1. O-site F dopant in amorphous InGaZnO (In/Ga/Zn = 2/3/1), at an O site originally bonded to Ga at 1.85 Å, Ga at 2.02 Å, In at 2.09 Å: HSE06 (relaxed in HSE06) (remark: a learned potential made the glass; not checked against measurements; one site in one model) transition level below conduction band (+1/-1) -1.22 eV